Simulation summary

* Ni3Au4 (I4/mmm): r²SCAN+rVV10 average DOS within approximately ±0.4 eV of the Fermi level 0.858 states/eV per atom, spin polarization near the Fermi level -56.72 %, highest spin magnetic moment among all atomic sites 0.744 μB
* Pt2NiGa (P4/mmm, #123): r2SCAN average DOS within approximately ±0.4 eV of the Fermi level 0.778 states/eV per atom